DFT results

Within RPBE//r²SCAN+rVV10, the reaction O-H* + Cr(acac)3 → O-Cr(acac)2* + Hacac (first ligand exchange) on α-cristobalite SiO₂(101) with single silanols (one OH per surface Si) at 4.9 per nm² (periodic surface cell, 1.63 nm²) (remark: r2SCAN+rVV10 missed its lab check on barriers; the path ends above the lowest product, and the step's own rise may be far lower; the saddle may be that of another motion) is found to have an overall barrier (largest rise from any state to a later one, desorption included) of 1.65 eV.